When Ba2HfZrSb4 in P2/m is calculated with r²SCAN, the mean distance d$_{avg}$ of the 6 nearest atoms from the Ba site is 3.452 Å.
We ran HSE on Ba2Ti2SnO8 in C2/m and found that its mean distance d$_{avg}$ of the 6 nearest atoms from the Ba site is 2.659 Å.